Simulation summary

the second transition state in the aqueous cleavage of the Si-H bond of Si(AsH2)(SiH3)(OH)-H (a cluster model of silicon with arsenic) by HF, 3 further explicit waters, etchant at 1 mol/L, associative path; at this point: Si-H breaks and H transfer
functional: ωB97M-V/SMD//B3LYP-D4
Wiberg bond order (WBO) of the silicon–hydrogen bond to the leaving group: 0.36
IAO charge on the central Si atom: 1.10 e
charge of the departing H atom in the intrinsic atomic orbital basis: -0.28 e

the second transition state in the aqueous cleavage of the Si-H bond of SiHF2-H by F⁻, 3 further explicit waters, etchant at 1 mol/L, associative path; at this point: Si-O forms, Si-H breaks and 3 H transfers
functional: ωB97M-V/SMD//B3LYP-D4
Wiberg bond order (WBO) of the silicon–hydrogen bond to the leaving group: 0.44
IAO charge on the central Si atom: 1.59 e
charge of the departing H atom in the intrinsic atomic orbital basis: -0.29 e
Wiberg bond order of the Si–O bond being formed: 0.52

SiH(GeH3)F-H in aqueous solution, bond at the dash intact, prior to any attack
functional: ωB97M-V/SMD//B3LYP-D4
Wiberg bond order (WBO) of the silicon–hydrogen bond to the leaving group: 0.92
IAO charge on the central Si atom: 0.96 e
charge of the departing H atom in the intrinsic atomic orbital basis: -0.16 e
E_HOMO: -10.091 eV
energy of the lowest unoccupied molecular orbital (which may be diffuse): 0.988 eV

second transition state in the aqueous cleavage of the Si-H bond of Si(GeH3)(OH)2-H (a cluster model of SiGe) by water, 3 further explicit waters, in pure water, associative path; at this point: Si-H breaks and H transfer
functional: ωB97M-V/SMD//B3LYP-D4
Wiberg bond order (WBO) of the silicon–hydrogen bond to the leaving group: 0.39
IAO charge on the central Si atom: 1.44 e
charge of the departing H atom in the intrinsic atomic orbital basis: -0.28 e

first intermediate in the aqueous cleavage of the Si-H bond of SiH3-H by OH⁻, 3 further explicit waters, etchant at 1 mol/L, associative path; at this point: adduct
functional: ωB97M-V/SMD//B3LYP-D4
Wiberg bond order (WBO) of the silicon–hydrogen bond to the leaving group: 0.80
IAO charge on the central Si atom: 0.66 e
charge of the departing H atom in the intrinsic atomic orbital basis: -0.30 e
Wiberg bond index of the newly formed Si–O bond: 0.34

the second transition state in the aqueous oxidation of the Si-H bond of SiH2(SiH3)-H (a cluster model of silicon) by peracetic acid, 3 further explicit waters, etchant at 1 mol/L, multistep oxidation; at this point: H-O forms, Si-H breaks, O-O breaks and H transfer
functional: ωB97M-V/SMD//B3LYP-D4
Wiberg bond order (WBO) of the silicon–hydrogen bond to the leaving group: 0.67
IAO charge on the central Si atom: 0.67 e
charge of the departing H atom in the intrinsic atomic orbital basis: -0.15 e

second transition state in the aqueous cleavage of the Si-H bond of Si(SiH3)3-H (a cluster model of silicon) by water (helped by NH3), 3 further explicit waters, etchant at 1 mol/L, associative path; at this point: Si-H breaks and 2 H transfers
functional: ωB97M-V/SMD//B3LYP-D4
Wiberg bond order (WBO) of the silicon–hydrogen bond to the leaving group: 0.16
IAO charge on the central Si atom: 0.47 e
charge of the departing H atom in the intrinsic atomic orbital basis: -0.29 e

the second transition state in the aqueous oxidation of the Si-H bond of Si(GeH3)2(SiH3)-H (a cluster model of SiGe) by H2O2, 3 further explicit waters, etchant at 1 mol/L, multistep oxidation; at this point: H-O forms, Si-H breaks and O-O breaks
functional: ωB97M-V/SMD//B3LYP-D4
Wiberg bond order (WBO) of the silicon–hydrogen bond to the leaving group: 0.70
IAO charge on the central Si atom: 0.41 e
charge of the departing H atom in the intrinsic atomic orbital basis: -0.10 e

the intermediate in the aqueous cleavage of the Si-H bond of Si(OH)-H on an edge of a ten-atom cage cut from silicon and capped with H, as on a (100) face (a cluster model of silicon) by HF, 3 further explicit waters, etchant at 1 mol/L, associative path; at this point: adduct
functional: ωB97M-V/SMD//B3LYP-D4
Wiberg bond order (WBO) of the silicon–hydrogen bond to the leaving group: 0.86
IAO charge on the central Si atom: 0.94 e
charge of the departing H atom in the intrinsic atomic orbital basis: -0.19 e
Wiberg bond index of the newly formed Si–F bond: 0.35

second transition state in the aqueous oxidation of the Si-H bond of Si(OH)F2-H by H2O2, 3 further explicit waters, etchant at 1 mol/L, multistep oxidation; at this point: H-O forms, Si-H breaks, O-O breaks and H transfer
functional: ωB97M-V/SMD//B3LYP-D4
Wiberg bond order (WBO) of the silicon–hydrogen bond to the leaving group: 0.59
IAO charge on the central Si atom: 1.80 e
charge of the departing H atom in the intrinsic atomic orbital basis: -0.15 e

second intermediate in the aqueous oxidation of the Si-H bond of Si(SiH3)(NH2)(OH)-H (a cluster model of silicon with nitrogen) by H2O2, 3 further explicit waters, etchant at 1 mol/L, multistep oxidation; at this point: adduct
functional: ωB97M-V/SMD//B3LYP-D4
Wiberg bond order (WBO) of the silicon–hydrogen bond to the leaving group: 0.85
IAO charge on the central Si atom: 1.19 e
charge of the departing H atom in the intrinsic atomic orbital basis: -0.22 e

second transition state in the aqueous cleavage of the Si-H bond of Si(SiH3)(CH3)(OH)-H (a cluster model of silicon with carbon) by HF, 3 further explicit waters, etchant at 1 mol/L, associative path; at this point: Si-H breaks and H transfer
functional: ωB97M-V/SMD//B3LYP-D4
Wiberg bond order (WBO) of the silicon–hydrogen bond to the leaving group: 0.39
IAO charge on the central Si atom: 1.31 e
charge of the departing H atom in the intrinsic atomic orbital basis: -0.30 e

first transition state in the aqueous oxidation of the Si-H bond of Si(SiH3)(PH2)(OH)-H (a cluster model of silicon with phosphorus) by H2O2, 3 further explicit waters, etchant at 1 mol/L, multistep oxidation; at this point: Si-O forms and H transfer
functional: ωB97M-V/SMD//B3LYP-D4
Wiberg bond order (WBO) of the silicon–hydrogen bond to the leaving group: 0.80
IAO charge on the central Si atom: 0.87 e
charge of the departing H atom in the intrinsic atomic orbital basis: -0.26 e
Wiberg bond order of the Si–O bond being formed: 0.32

second transition state in the aqueous cleavage of the Si-H bond of Si(OSiH3)(SiH3)(OH)-H (a cluster model of silicon with oxygen) by OH⁻, 3 further explicit waters, etchant at 1 mol/L, associative path; at this point: Si-H breaks
functional: ωB97M-V/SMD//B3LYP-D4
Wiberg bond order (WBO) of the silicon–hydrogen bond to the leaving group: 0.23
IAO charge on the central Si atom: 1.44 e
charge of the departing H atom in the intrinsic atomic orbital basis: -0.44 e

second transition state in the aqueous cleavage of the Si-H bond of Si(OSiH3)3-H (a cluster model of silicon's native oxide) by H3PO4, 3 further explicit waters, etchant at 1 mol/L, associative path; at this point: Si-H breaks and H transfer
functional: ωB97M-V/SMD//B3LYP-D4
Wiberg bond order (WBO) of the silicon–hydrogen bond to the leaving group: 0.37
IAO charge on the central Si atom: 1.77 e
charge of the departing H atom in the intrinsic atomic orbital basis: -0.26 e

first intermediate in the aqueous cleavage of the Si-H bond of Si(OH)2F-H by F⁻, 3 further explicit waters, etchant at 1 mol/L, associative path; at this point: adduct
functional: ωB97M-V/SMD//B3LYP-D4
Wiberg bond order (WBO) of the silicon–hydrogen bond to the leaving group: 0.81
IAO charge on the central Si atom: 1.72 e
charge of the departing H atom in the intrinsic atomic orbital basis: -0.26 e